Simulation summary

- In$_{25}$Se$_{24}$ [P$\bar{3}$1m]: r2SCAN+rVV10 density 5.18 g/cm³, energy above competing phases 47 meV/atom, cohesive energy 3.27 eV/atom, states at Fermi level 0.13 per eV per atom
- Y$_2$CI$_2$ [R$\bar{3}$m]: HSE06+D3 energy of formation -1.22 eV/atom
- Pt$_4$Ge$_2$SiB [P2$_1$]: DFT (PBEsol) volume 14.8 Å³/atom
- TbGa3 [P63/mmc], (20-21) surface: r2SCAN meta-GGA work function 4.06 eV
- NaMg$_2$Ti$_2$Nb$_6$N$_{11}$ [R$\bar{3}$m]: r2SCAN meta-GGA volume 10.5 Å³/atom
- YSc$_{15}$SnSi$_{15}$O$_{56}$ [P1]: r2SCAN meta-GGA energy of formation -3.32 eV/atom
- Pt$_3$Sb$_2$ [Ibam]: r2SCAN meta-GGA density 14.25 g/cm³, energy above competing phases 8 meV/atom, cohesive energy 4.81 eV/atom, states at Fermi level 0.25 per eV per atom
- Li3Hf9N11 [P2/m]: r2SCAN meta-GGA shear modulus 165 GPa, Young's modulus 395 GPa